Compound & Space group & Functional & Remark & Result \\
\hline
monoclinic NaAsS2 & P21/c, monoclinic & r2SCAN+rVV10 & without LO-TO splitting & highest zone-center phonon 412 cm⁻¹ \\
YOTeI & P4/nmm & r2SCAN+rVV10, from the optical spectrum & - & plasma energy of the free electrons 3.54 eV \\